Simulation summary

Task: estimate the r2SCAN meta-GGA result for AlN in the wurtzite structure with 4.17% of its cations and 4.17% of its nitrogen atoms removed to form compensating vacancies (σ = 0, Al46N46 supercell) (remark: the same calculation in r2SCAN+rVV10 missed its lab check).
Answer: electronic dielectric constant in the basal plane 4.16 and high-frequency relative permittivity ε∞ along c 4.30

Q: What does r2SCAN+rVV10 with PBEsol's Born charges and ε∞ give for rutile TiO2 with 2 Al_Ti and 1 V_O per 16-f.u. cell (+2% biaxially strained (100) film, most stable arrangement identified, space group P1, axes as in ideal rutile, single-domain state at constant strain and 0 K) (remark: this method missed its lab check; the rutile cell can't hold a distortion that may lower it; the cell is polar, so this may be a frozen ferroelectric's response; undoped rutile TiO2 comes out much too soft)?
A: The effective out-of-plane k value over ±1 MV/cm is 81.1, the out-of-plane ΔP at 1 MV/cm (stiffer polarity) is 6.96 μC/cm2 and the out-of-plane energy storage density at 1 MV/cm (stiffer polarity) is 3.45 J/cm³.

Q: What does rev-vdW-DF2 give for 3-atom Ru cluster on clean Si(100), p(2×2) asymmetric-dimer reconstruction (putative global minimum, including any reaction with the surface) (remark: the same calculation in r2SCAN+rVV10 missed its lab check; an atom lies within the surface; it reacts with the surface, and a lower structure may well be missing)?
A: The energy gain per atom on clustering of isolated adatoms (positive if clustering is favourable) is 1.53 eV, the energy per atom relative to the bulk metal is 0.24 eV and the mean adsorption energy per atom relative to free atoms (positive = exothermic) is 6.92 eV.

Task: estimate the RPBE//rev-vdW-DF2 result for the reaction NH3* → NH2* + H* on Ru(0001) precovered with 0.6 cymene per nm² (1.59 nm² cell, cymene: p-cymene).
Answer: intrinsic activation energy of the surface step, from the adsorbed reactant 1.30 eV and reverse barrier referenced to the products adsorbed separately 1.34 eV

Task: estimate the r2SCAN meta-GGA result for Ga dissolved interstitially in low-k organosilicate glass (SiCOH) with two CH3 groups for every three Si (energetically preferred site of each cell, arithmetic mean over cells) (remark: not checked against measurements; the glass is a bond-switching model; inside a band).
Answer: (2+/1+) defect level above the top of the valence band -0.31 eV

Task: estimate the RPBE result for the point defect Pt_Ti in C54 TiSi2 (remark: not checked against measurements).
Answer: defect relaxation volume -1.0 Å³, formation energy sensitivity to equibiaxial tensile strain in the (001) plane, ∂E_form/∂ε 6 meV/% and slope of defect formation energy vs. axial tensile strain, uniaxial stress in the [100] direction 27 meV/%

Q: What does r2SCAN on r2SCAN+rVV10 geometries give for a substrate-free HfO2 film 5 cation layers thick, cut parallel to the (101) plane of the tetragonal P42/nmc crystal (1 adsorbed HCl per face per 45 Å² surface unit cell, indices based on a 3.6 × 3.6 × 5.2 Å unit cell) (remark: not checked against measurements; sensitive to the arrangement of H)?
A: The vacuum-level difference ΔE_vac between the two sides (absolute value) is 0.00 eV.

Q: What does HSE06 ΔSCF on r2SCAN geometries give for a Ga atom (neighbours O at 1.84, 1.85, 1.90 and 1.91 Å; nearest metal Zn at 3.07 Å; 2.88 Å from the defect) at interstitial H (charge +1; as a hydroxyl; nearest metals In at 2.4 Å, In at 2.6 Å, Ga at 2.9 Å, Ga at 3.0 Å and Zn at 3.2 Å) in reduced-density amorphous InGaZnO4 (ρ = 5.24 g cm⁻³) (remark: not checked against measurements; a learned potential made the glass; without the cell's charged background, about 0.2 eV higher per unit of positive charge)?
A: The Ga 2p core-level binding energy shift relative to the Ga average in the defect-free film is 0.09 eV.